HSE06@PBE predicts that a sheet of GeAsSe (+2% uniaxial strain in its plane, at right angles to a shortest lattice vector, other dimensions held) has an ionisation energy of 6.18 eV.
DFT-PBEsol gives rhombohedral CoNi$_{2}$Cu$_{2}$ in R3m, rhombohedral a magnetic moment per atom of 0.44 μ_B/atom.